Within r²SCAN, a Zn atom (neighbours O at 1.88, 1.93, 2.04 and 2.09 Å; nearest metal Ga at 2.93 Å; 2.67 Å from the defect) at an O vacancy (charge +2; the missing O was bonded to 2 Ga and 1 Zn; nearest metals Ga at 2.0 Å, Ga at 2.3 Å, Ga at 2.6 Å, Zn at 2.7 Å and In at 3.4 Å) in In-Ga-Zn oxide (amorphous, 1:4:1 metal atomic ratio) (remark: such values missed their lab check; a learned potential made the glass; includes a lasting rearrangement of the glass) is found to have a ⁶⁷Zn quadrupolar coupling constant C_Q of 27.0 MHz and an asymmetry ηQ of the quadrupole coupling tensor of 0.81.
A surface O atom (bonded to 2 Hf, and to In of the adsorbate; level with the adsorbate-free surface's top heavy atom) beside intact adsorbed InMe3 on bare m-HfO2(001) surface (coverage = 0.95/nm2) was studied in r2SCAN on r2SCAN+rVV10 geometries (remark: the surface is metastable, as it has a lower form), where its atoms-in-molecules (AIM) charge on O in the ground state equals -1.32 e and its QTAIM charge of O in the presence of the core hole, including the hole's charge equals -0.80 e.
Within r²SCAN, Ru (space group Fm-3m) (in biaxial tension in (110), equal strains in the plane, free along its normal) (remark: past the first instability in r2SCAN) is found to have a separation r(Ru–Ru) of the neighboring atoms pulled apart most when biaxially strained by 15% of 3.078 Å and a separation r(Ru–Ru) of the neighboring atoms pulled apart most when biaxially strained by 16% of 3.104 Å.
Within RPBE//r2SCAN+rVV10, the removal of one surface atom as GeCl(g) on Ge(100)-(2×1) whose dimer atoms each bear one Cl, after 18.8 O per nm² have adsorbed (1.28 nm² surface cell) (remark: not checked against measurements; a rebuilt layer, which a real surface needn't reach; an upper bound) is found to have a ΔE_rem (minimum over sites found, any ligands supplied by the surface) of 2.30 eV.
An O atom (bonded to 4 In at 2.05 to 2.32 Å) in amorphous indium-gallium oxide (2:1 In:Ga) (defect-free, melt-quenched sample 6) was studied in HSE06 on r2SCAN geometries (remark: such values missed their lab check; a learned potential made the glass), where its ¹⁷O NMR quadrupolar coupling parameter C_Q equals 2.11 MHz.
The (3 3 -1) surface of iridium (Ir) (space group #225) (stepped surface with (110) terraces, unreconstructed) was studied in GGA-PBEsol (remark: not checked against measurements), where its surface formation energy equals 3.15 J m⁻².
Within r2SCAN+rVV10, Hf0.5Zr0.5O2:La,Gd (P21/c monoclinic), La on 6.25% and Gd on 6.25% of cation sites, compensating vacancies on 3.12% of O sites (0 GPa, Hf14Zr14La2Gd2O62 quasirandom supercell, single configuration) is found to have an effective coordination number (ECN) of Gd of 6.4, an average bond length of Gd of 2.300 Å, an effective coordination number (ECN) of O of 3.3 and an average bond length of O of 2.143 Å.
Within r²SCAN, an O atom (bonded to 1 In and 2 Ga; 3.51 Å from the defect) at interstitial H (charge +1; as a hydroxyl; nearest metals Zn at 2.3 Å, In at 2.6 Å, Ga at 2.8 Å, Zn at 2.9 Å and Ga at 2.9 Å) in amorphous In-Ga-Zn oxide (In:Ga:Zn = 1:3:2) (remark: such values missed their lab check; a learned potential made the glass; includes a lasting rearrangement of the glass) is found to have a ¹⁷O NMR quadrupolar coupling parameter C_Q of 4.89 MHz and an asymmetry ηQ of the quadrupole coupling tensor of 0.37.
Barium at the gallium position in corundum-type gallium oxide was studied in DD-RSH-CAM (remark: the host's gap may be too wide; this method missed its lab check), where its ε(0/1−) − Ev equals 2.25 eV and its Ec − ε(0/1−) equals 3.64 eV.
A C atom (in C4H10AlO; bonded to H, O and 2 C) of reacted AlMe2(OiPr) (split into C4H10AlO (on Cu and O) and CH3 (on O)) on pristine Cu2O(111) (coverage = 0.81/nm2) was studied in r2SCAN ΔSCF on r2SCAN+rVV10 geometries (remark: its lab check passed, but had no case like this; another termination may be more stable; the surface is metastable, as it has a lower form; includes a rearrangement of the slab; other products may be lower), where its C 1s core-level binding energy (CLBE, from the surface's pre-adsorption vacuum level, aligned to one measured peak) equals 291.82 eV.
Zn migration by the vacancy mechanism in Ni2Si (space group Pnma) (on Ni's site, paired with a vacancy of Ni, axes b < a < c) was studied in r²SCAN, where its QB(Zn, TS) from Bader charge analysis equals 0.27 e, its magnetic moment of Zn at the transition state equals 0 μB, its relaxation volume at the saddle point equals 2.9 Å^3, its minimum Zn-Si distance at the transition state equals 2.40 Å and its minimum Zn-Ni distance at the transition state equals 2.50 Å.
Iron at the gallium position in luzonite-type Ga3AlAs4 (ordered alloy) was studied in r2SCAN with HSE06 band edges (remark: such peaks were too low in GaN; this method missed its lab check on levels), where its free-to-bound emission peak (radiative electron capture, initial q = 0) equals 0.80 eV.